SiC (P63mc), interstitial Na at the Si core of the basal 90° Shockley partial, 4H polytype, Burgers vector 1/3⟨1-100⟩, line along ⟨11-20⟩, glide plane (0001), core structure: glide set, with the double-period reconstruction, one defect per 12.3 Å of line | dielectric-dependent r2SCAN hybrid on r2SCAN geometries (remark: the same calculation in r2SCAN missed its lab check in Si) | E_b to the dislocation (q = +1, E_b > 0 attractive) 1.92 eV
silicon (Fd-3m), H_i at the interstitial-type Frank partial, Burgers vector 1/3⟨111⟩, line along ⟨110⟩, fault plane (111), core structure: 5/7 ring, with every atom fourfold, one defect per 15.4 Å of line | HSE06 on r2SCAN geometries (remark: the same calculation in r2SCAN missed its lab check) | E_b to the dislocation (E_b > 0 attractive), E_F − E_VBM = 0.19 eV 0.68 eV | E_b to the dislocation (E_b > 0 attractive), E_F − E_VBM = 0.8 eV 0.94 eV
GaN (P63mc), interstitial H at the threading screw (c-type) dislocation, Burgers vector [0001], line along [0001], lowest core structure found, one defect per 10.4 Å of line | r2SCAN (remark: this method missed its lab check in Si) | E_b to the dislocation (q = +1, E_b > 0 attractive) 2.07 eV | E_b to the dislocation (q = -1, E_b > 0 attractive) 3.39 eV
molybdenum (Im-3m), Ga solute substituting for Mo at the screw dislocation with Burgers vector 1/2⟨111⟩, Burgers vector 1/2⟨111⟩, line along ⟨111⟩, one defect per 8.1 Å of line | RPBE on PBEsol geometries (remark: the same calculation in r2SCAN missed its lab check in other metals) | E_b to the dislocation, positive if attractive 0.54 eV
Cu (Fm-3m), interstitial F at the 1/2⟨110⟩ 60° dislocation, Burgers vector 1/2⟨110⟩, line along ⟨110⟩, glide plane (111), one defect per 7.6 Å of line | PBEsol (remark: the same calculation in r2SCAN missed its lab check) | E_b to the dislocation, positive if attractive 1.13 eV
GaAs (F-43m), Cu on Ga's site at the As core of the 90° Shockley partial, Burgers vector 1/6⟨112⟩, line along ⟨110⟩, glide plane (111), core structure: glide set, with the double-period reconstruction, one defect per 16.0 Å of line | HSE06 on r2SCAN geometries (remark: the same calculation in r2SCAN missed its lab check in Si; includes the potential of a charged line, which depends on the cell) | E_b to the dislocation (E_b > 0 attractive), E_F − E_VBM = 0.25 eV 0.94 eV | E_b to the dislocation (E_b > 0 attractive), E_F − E_VBM = 1.11 eV 1.18 eV
W (Im-3m), interstitial B at the 1/2⟨111⟩ 71° mixed dislocation, Burgers vector 1/2⟨111⟩, line along ⟨111⟩, glide plane (110), one defect per 8.2 Å of line | r2SCAN on PBEsol geometries (remark: this method missed its lab check) | E_b to the dislocation, positive if attractive 2.89 eV